r2SCAN gives Th3B2C3 (P2/m, no. 10) an incompressibility of 126 GPa.
r²SCAN+rVV10 predicts that Cu2ZnSiTe2S2 (P1, no. 1) has a net magnetic moment μ of 0.0 μB per atom.
r²SCANh, of the electrons alone, at long wavelengths predicts that LuCuO2 (R-3m, no. 166) has a refractive index anisotropy (Δn) of 0.171 and a RI of 2.106.
Boltzmann equation in r²SCAN, with S's mass set to 79 predicts that HgBeS2 (I-42d, no. 122) (temperature: 300, mass of: S, mass: 79.0) has an average lattice thermal conductivity at 300 K (BTE, r2SCAN) with the atomic mass of one element changed of 1.84 W m⁻¹ K⁻¹, a lattice thermal conductivity along the most conductive direction at 300 K (BTE, r2SCAN, atomic mass of one element changed) of 1.97 W m⁻¹ K⁻¹, a lattice thermal conductivity along the least conductive direction at 300 K (BTE, r2SCAN, one element's atomic mass modified) of 1.59 W m⁻¹ K⁻¹, a lattice thermal conductivity anisotropy κ_max/κ_min at 300 K with one element's mass changed (BTE, r2SCAN) of 1.24, a mean phonon thermal conductivity of the isotopically pure crystal at 300 K from the Boltzmann transport equation in r2SCAN, with the mass of one element altered of 1.85 W m⁻¹ K⁻¹ and a mean fractional linewidth ⟨Γ/ω⟩ at T = 300 K from the phonon BTE (r2SCAN, one element assigned a different mass) of 3.00 %.
r2SCAN gives GaNb3O9 (Pmc21, no. 26) a theoretical minimum direct band gap of 3.08 eV.
r²SCAN+rVV10 gives CaCu5-type SrPt5 a density of 15.95 g/cc, an energy above the convex hull of competing phases of -38 meV atom⁻¹, an energy of cohesion of 5.99 eV atom⁻¹ and a density of states at the Fermi energy of 0.49 per eV per atom. As measured, SrPt5 (P6/mmm) has a density of 16.14 g/cm³ (Cu5Ca type).
HSE06 gives LuWO4 (P2/c, no. 13) a formation energy per atom of -2.7 eV atom⁻¹.
DD-RSH-CAM with spin-orbit coupling predicts that Al2SiTe (I-42d) has a theoretical DD-RSH-CAM minimum direct gap minus fundamental gap of 0.00 eV.